Calculated properties

Cd2Sn2Sb3P (space group C2) by r²SCAN+rVV10 => average volume per atom 31.8 Å³/atom